Computed values

elementary step CH$_{2}$CO* + * → CH$_{2}$C* + O* on Co(0001) / rev-vdW-DF2 (remark: not checked against measurements) / reaction energy (each species adsorbed separately): -0.74 eV
reaction RuCl4* + B* → RuCl3* + BCl* on the Ru(0001) surface / r²SCAN+rVV10//rev-vdW-DF2 (remark: this method puts whole depositions too far uphill) / reaction energy (each species adsorbed separately): 0.57 eV
decomposition of the MoO adsorbate to Mo and O adatoms on molybdenum (321) / RPBE//rev-vdW-DF2 (remark: this method puts whole depositions too far uphill) / reaction energy (each species adsorbed separately): 0.22 eV
the reaction CHC(O)CHC(C)O* + O* → CC(O)CHC(C)O* + OH* on Rh(211) / r²SCAN+rVV10//rev-vdW-DF2 (remark: not checked against measurements; the slab's lower magnetic state isn't used) / reaction energy (each species adsorbed separately): -0.79 eV
CHCHCCCHCH* → CHCHCCCH* + CH* on Si-terminated IrSi(011) (b < a < c) / r²SCAN+rVV10//rev-vdW-DF2 (remark: not checked against measurements) / reaction energy (each species adsorbed separately): 1.23 eV
surface reaction MoO(NH)Cl$_{2}$(ads) + H(ads) → MoO(NH)Cl(ads) + HCl(ads) on Mo/N-terminated β-Mo$_{2}$N(001) / RPBE//rev-vdW-DF2 (remark: this method puts whole depositions too far uphill) / reaction energy (each species adsorbed separately): 2.07 eV
a-Al$_{2}$O$_{3}$ with a surface OH coverage of 7.2 per nm², reaction C4H10O3P* + H2O → BuPO3H2 + OH* at a full inhibitor layer of butylphosphonic acid (bound by BuPO3H2 + OH* → PC4H10O3* + H2O; 5.4 per nm²), surface cell area 1.11 nm² / optB88-vdW//r²SCAN+rVV10 (remark: r2SCAN+rVV10 missed its lab check on layers' densities and losses; one patch of a glass that a learned potential made; other bonds change too; the reference surface relaxed to a lower form; the slab has a lower form) / reaction energy (from the separated reactants to the separated products): 1.48 eV
elementary step cyclo[CH$_{2}$CH$_{2}$CH$_{2}$CHCH$_{2}$CH$_{2}$CHCH]* → 1,5-COD* + H* over Ir(111), cod: 1,5-cyclooctadiene / r²SCAN+rVV10//rev-vdW-DF2 (remark: not checked against measurements) / reaction energy (each species adsorbed separately): -0.11 eV
amorphous HfO2 with 6.7 OH per nm², reaction MoCl5 → MoCl4* + Cl* at a full inhibitor layer of butylphosphonic acid (bound by BuPO3H2 + OH* → PC4H10O3* + H2O; 3.3 per nm²), 1.19 nm² cell / rev-vdW-DF2//r²SCAN+rVV10 (remark: not checked against measurements; one patch of a glass that a learned potential made) / reaction energy (from the separated reactants to the adsorbed products): -0.01 eV
Si(100)-(2×1)-H with singly H-terminated dimer atoms, reaction Si-H* + SiH2(NEt2)2 → Si-SiH2(NEt2)* + HNEt2 (ligand exchange on a hydrogen-ended surface), 1.18 nm² supercell / ωB97M-V//r²SCAN+rVV10 (remark: not checked against measurements; the by-product is still bonded) / reaction energy (from the separated reactants to the adsorbed products, before desorption): 0.14 eV / desorption energy of the gaseous product: -0.02 eV
the reaction NH* + O* → OH* + N* on Si-terminated tetragonal MoSi2(112) / optB88-vdW//rev-vdW-DF2 (remark: not checked against measurements; the surface itself rearranges) / reaction energy (each species adsorbed separately): 0.07 eV
clean (100)-oriented TiN surface, reaction [C5H7O2]* + Mo(C6H6)2 → [C5H7O2]Mo(C6H6)* + C6H6 at a full inhibitor layer of acetylacetone (enol) (bound by Hacac → C5H7O2* + ½ H2; 3.4 per nm²), less one molecule per cell,, surface cell area 1.78 nm² / optB88-vdW//r²SCAN+rVV10 (remark: not checked against measurements; a structure isn't fully relaxed) / reaction energy (from the separated reactants to the adsorbed products): 0.09 eV / reaction energy (from the separated reactants to the separated products): 0.52 eV